DFT results

r²SCAN+U predicts that triclinic BiNiO3 has a net magnetic moment of 0.00 μB/atom. r2SCAN predicts that cubic Fe-Co compound Fe7Co (Im-3m) has a mean ε2 of the transitions between bands from 800 to 2500 nm of 20.7, a mean absorption of a small sphere in water from 700 to 1350 nm of 6.1 μm² per μm³ and a mean absorption of a small sphere in water from 400 to 700 nm of 14.5 μm² per μm³. HSE06 gives BeS (Cmc21) a computed least direct gap of 4.32 eV, a density of 2.25 g/cm³ and an energy above competing phases of 81 meV/atom. Measurements on BeS (ZnS type, F-43m) find a density of 2.36 g/cm³. r2SCAN gives cubic Mg2Hf6CN7 (Fm-3m) a shear modulus of 195 GPa and a Young's modulus of 465 GPa. r2SCAN predicts that orthorhombic strontium vanadium oxide (SrVO3) (C2221) has a net magnetic moment of 0.20 μB/atom. r²SCAN+rVV10 gives monoclinic calcium zinc arsenide (Ca2ZnAs2) (Pm) a formation energy of -1.14 eV/atom. r²SCAN+U predicts that orthorhombic magnesium iron fluoride (MgFeF4) (Cmmm) (remark: the magnetic order is undecided) has a net magnetic moment of 0.00 μB/atom. Boltzmann equation in r²SCAN+rVV10 predicts that NiAs-type MgPo (P63/mmc) has a share of the lattice thermal conductivity that is tunnelling between modes at 300 K by the Boltzmann equation in r2SCAN of 5.62 %, a ratio of the best direction's lattice thermal conductivity to the worst's at 300 K by the Boltzmann equation in r2SCAN of 1.56, a lattice thermal conductivity in its worst direction at 300 K by the Boltzmann equation in r2SCAN of 1.83 W/(m K), a mean width of the phonons, as a share of their frequency, at 300 K by the Boltzmann equation in r2SCAN of 6.75 % and a mean lattice thermal conductivity at 300 K by the Boltzmann equation in r2SCAN of 2.18 W/(m K). r2SCAN gives orthorhombic SrWO2N (Pmma) a volume of 12.6 Å³/atom. r2SCAN predicts that a (100)-oriented tetragonal BeTa2SiO8 surface (I-4m2) has an ionization energy of 7.78 eV. r²SCANh gives pyrochlore Pb2Ta2O7 (Fd-3m) a formation energy of -2.45 eV/atom. r2SCAN predicts that rhombohedral ordered ScSe0.5S0.5 (R3m) has a density of 4.38 g/cm³, an energy above competing phases of 39 meV/atom and a states at Fermi level of 0.14 per eV per atom. HSE06 gives rhombohedral nickel zirconium sulfide (Ni2Zr3S6) (R3) a computed band gap of 0.67 eV. r2SCAN gives YTaNb2O6 (C2221) a shear modulus of 110 GPa and a Young's modulus of 272 GPa. r²SCAN+rVV10 predicts that Pd4Au6Po4Te7 (P-3m1) has a density of 10.80 g/cm³, an energy above competing phases of 121 meV/atom, a cohesive energy of 3.31 eV/atom and a states at Fermi level of 0.49 per eV per atom. r2SCAN gives orthorhombic strontium neodymium gallium oxide (SrNdGaO4) (Cmcm) (remark: 4f moments left out) a net magnetic moment of 0.00 μB/atom. r2SCAN gives trigonal lanthanum magnesium niobium nitride (LaMg2NbN4) (P3121) a bulk modulus of 106 GPa. r2SCAN predicts that monoclinic zinc scandium titanium nitride (ZnSc8Ti9N18) (C2/m) has a volume of 10.2 Å³/atom. r2SCAN gives trigonal potassium palladium carbide (K2PdC2) (P-3m1) a bulk modulus of 38 GPa. r2SCAN gives tetragonal niobium tungsten silicide (NbWSi4) (P4/mmm) a shear modulus of 177 GPa and a Young's modulus of 414 GPa. r2SCAN gives a (211)-oriented tetragonal Au-Zn compound AuZn2 surface (I4/mmm) a surface energy of 0.75 J/m2. r²SCAN, from the Fermi surface gives hexagonal molybdenum rhenium carbide (MoRe3C2) (P-6m2) a mean plasma frequency of 4.20 eV. r2SCAN gives the (001) facet of triclinic samarium mercury tungsten oxide (SmHgW2O8) (P-1) (a different cut) a surface energy of 0.61 J/m2. r2SCAN predicts that SrTeO3 (C2/c) (temperature: 300) has a share of the heat-carrying phonons' scattering that is by four-phonon collisions at 300 K by the Boltzmann equation in r2SCAN of 36.8 % and a free path beyond which half of the heat is carried at 300 K by the Boltzmann equation in r2SCAN of 7.0 nm.